Computed values

With r2SCAN, of the electrons alone, at long wavelengths, we obtain for Cs2Cd2W3O12 (#146) a refraction index of 1.562 and a n_max − n_min of 0.006. Calculations on NaCaBS3 (#174) with r2SCAN+rVV10 yield a mass density of 2.28 g cm⁻³ and an E_coh per atom of 4.48 eV per atom. Calculations on MgIn2GeO6 (R3) with r2SCAN yield a volume of 11 Å3/atom. Calculations on InTe2 (#164) with r2SCAN yield a volume of 31 Å3/atom. With anisotropic Eliashberg theory in PBEsol, we obtain for PbThTe (#129) an anisotropic Eliashberg T_c of 0.0 K. With isotropic Eliashberg theory in PBEsol, we obtain for La3Th (#123) an isotropic Migdal–Eliashberg critical temperature of 10.9 K. Calculations on AlTaO4 (Pbcn) with HSE06 yield a theoretical VBM–CBM gap of 5.0 eV. Calculations on ScAl3C2O2 (#166) with r2SCAN yield a heat of formation of -1.6 eV per atom. Calculations on ZrIBr (#62) with vdW-DF3-opt2 yield a theoretical VBM–CBM gap of 0.4 eV. Calculations on ScRhTe (F-43m) with optB86b-vdW yield a heat of formation of -1.1 eV per atom. With r2SCAN, we obtain for Li3YBi2Se2S4 (#164) a magnetic moment per atom of 0.0 μB/atom. Calculations on Pd5HgSb (#123) with r2SCAN yield a plasma energy ħω_p (r2SCAN) of 5.12 eV, a r2SCAN square-wire resistivity ρ (w = 8 nm, T = 300 K) of 22.5 μΩ cm, a phonon-limited electrical resistivity at 77 K from the Ziman formula of 1.75 μΩ cm, a temperature coefficient of the phonon-limited resistivity at 300 K in r2SCAN of 0.35 % per K, an electron transport lifetime τ_tr at 300 K (Drude model, r2SCAN) of 21.7 fs and a ρ_max/ρ_min over crystal directions in r2SCAN of 1.07. Calculations on Hf2Ni2Bi5 (#160) with r2SCAN yield a magnetic moment per atom of 0.0 μB/atom. With rev-vdW-DF2, we obtain for NaBiF4 (#143) a theoretical VBM–CBM gap of 4.9 eV. With r2SCAN, we obtain for Sr(HF)2(HF2)F (#64) a mass density of 3.15 g cm⁻³, a formation energy ΔE_cp relative to the most competing phases of 10 meV atom⁻¹ and an E_coh per atom of 4.01 eV per atom. Calculations on Rb2HgTe2 (#72) with G0W0 from r2SCAN yield a smallest direct quasiparticle gap from G0W0 on top of r2SCAN of 2.69 eV and an offset of the smallest direct gap above the band gap in G0W0 starting from r2SCAN of 0.08 eV.